1. MnAmO₃ (space group Pnma): r2SCAN+U mean Bader basin volume (Mn) 7.7 Å³, mean Bader basin volume (Am) 16.7 Å³, mean Bader basin volume (O) 11.8 Å³
2. Ta₃RuRh₂ (space group P4/mmm): DFT (r2SCAN) mean Bader basin volume (Ta) 13.7 Å³, mean Bader basin volume (Ru) 17.3 Å³, mean Bader basin volume (Rh) 17.9 Å³
3. MnAg₂Au (space group I4̄m2): DFT (r2SCAN) mean Bader basin volume (Mn) 12.2 Å³, mean Bader basin volume (Ag) 17.2 Å³, mean Bader basin volume (Au) 21.2 Å³
4. Sc₆FeIn₂ (space group P6̄2m): DFT (r2SCAN) mean Bader basin volume (Sc) 14.4 Å³, mean Bader basin volume (Fe) 35.8 Å³, mean Bader basin volume (In) 40.1 Å³
5. Mg₆RhPd₂ (space group P3̄m1): DFT (r2SCAN) mean Bader basin volume (Mg) 6.8 Å³, mean Bader basin volume (Rh) 30.3 Å³, mean Bader basin volume (Pd) 41.5 Å³
6. ThV₄O₁₂ (space group I4₁/acd): DFT (r2SCAN) mean Bader basin volume (Th) 17.1 Å³, mean Bader basin volume (V) 7.9 Å³, mean Bader basin volume (O) 18.3 Å³
7. Pt₄GaSi₃ (space group Pm): DFT (r2SCAN) mean Bader basin volume (Pt) 19.8 Å³, mean Bader basin volume (Ga) 11.5 Å³, mean Bader basin volume (Si) 10.4 Å³
8. Cd₃Mn₅Cl₁₆ (space group Cm): r2SCAN+U mean Bader basin volume (Cd) 15.8 Å³, mean Bader basin volume (Mn) 11.5 Å³, mean Bader basin volume (Cl) 29.6 Å³